Computed values

PdCo$_8$Hf$_3$ (R3m)
functional: r²SCAN
μ_0M_s: 0.76 T
DOS spin polarization at E$_F$: -48 %

Pd$_2$Y$_6$N (P2$_1$/c)
functional: r²SCAN
μ_0M_s: 0.043 T
DOS spin polarization at E$_F$: -5 %

Al$_{12}$PdCa$_{16}$ (Cm)
functional: r²SCAN
μ_0M_s: 0.009 T
DOS spin polarization at E$_F$: 8 %

Ba2CeSbO6 (C2/m)
functional: r2SCAN+U
μ_0M_s: 0.073 T

NpAc$_3$Rb$_4$Te$_8$ (R$\bar{3}$m)
functional: r2SCAN+rVV10
μ_0M_s: 0.069 T

Mn$_{12}$Y$_{11}$C$_{18}$ (I$\bar{4}$3m)
functional: r²SCAN
μ_0M_s: 0.067 T
DOS spin polarization at E$_F$: -78 %

CrCsN$_2$ (Fd$\bar{3}$m)
functional: r²SCAN
μ_0M_s: 0.17 T
DOS spin polarization at E$_F$: 81 %

Co$_4$SbAs$_3$ (Pm)
functional: r²SCAN
μ_0M_s: 0.004 T
DOS spin polarization at E$_F$: -1 %

Li4NiRhO6 (C2)
functional: r2SCAN+U
μ_0M_s: 0.12 T
DOS spin polarization at E$_F$: -100 %

PdAgF$_4$ (I4/mcm)
functional: r²SCAN
μ_0M_s: 0.14 T
DOS spin polarization at E$_F$: -97 %

KOsP (P4/nmm)
functional: r2SCAN+rVV10
μ_0M_s: 0.018 T
DOS spin polarization at E$_F$: 31 %

double perovskite IrCuLa$_2$O$_6$ (P2$_1$/c)
functional: r²SCAN
μ_0M_s: 0.19 T
DOS spin polarization at E$_F$: -100 %

NaPu2F8 (P-1)
functional: r2SCAN+U
μ_0M_s: 0.69 T
DOS spin polarization at E$_F$: 100 %

MnBaNa$_2$F$_6$ (R3)
functional: r2SCAN+U
μ_0M_s: 0.39 T

Pt$_3$Ni$_4$ (Immm)
functional: r²SCAN
μ_0M_s: 0.60 T
DOS spin polarization at E$_F$: -67 %

ZnIrNiFe (I$\bar{4}$m2)
functional: r²SCAN
μ_0M_s: 0.99 T
DOS spin polarization at E$_F$: -31 %

PuPaMgO$_6$ (P$\bar{3}$1c)
functional: r²SCAN
μ_0M_s: 0.29 T

C$_{12}$H$_{22}$Co$_5$O$_{14}$ (P$\bar{1}$)
functional: r2SCAN+rVV10
μ_0M_s: 0.075 T

GaAu$_3$Th$_2$ (Pmm2)
functional: r²SCAN
μ_0M_s: 0.041 T
DOS spin polarization at E$_F$: 3 %

C$_{30}$H$_{26}$MnN$_4$O$_4$S$_2$ (P$\bar{1}$)
functional: r2SCAN+rVV10
μ_0M_s: 0.086 T

TiRbCs$_2$Br$_6$ (Pmmn)
functional: r2SCAN+U+rVV10
μ_0M_s: 0.030 T

RuLiCsCl$_6$ (P312)
functional: r2SCAN+rVV10
μ_0M_s: 0.088 T

SrCa3Mg (Pm-3m)
functional: r²SCAN
μ_0M_s: 0.020 T
DOS spin polarization at E$_F$: -13 %

RuAg$_3$Cl$_7$ (Cm)
functional: r2SCAN+rVV10
μ_0M_s: 0.095 T
DOS spin polarization at E$_F$: -99 %